First-principles data

La1 Pd1 Sn2 in P2_1/m, #11
functional: r²SCAN
remark: metallic, and in good metals electrons carry most of the heat
bulk over shear modulus: 2.74
longitudinal sound speed: 3.86 km/s
transverse sound speed: 1.91 km/s
mean sound speed: 2.14 km/s
Debye temperature: 217 K
minimum lattice thermal conductivity: 0.49 W/(m K)

Ce1 Co1 N1 Si1 in P4/nmm, #129
functional: HSE06
sizes of the largest moments within atomic spheres (Ce): 0.89 μB